DFT results

Hf3Co (Cmcm), neutral Co vacancy, 24-atom supercell by r2SCAN+rVV10 -> mean density of states in a window of roughly ±0.4 eV centred on EF 1.129 states/eV per atom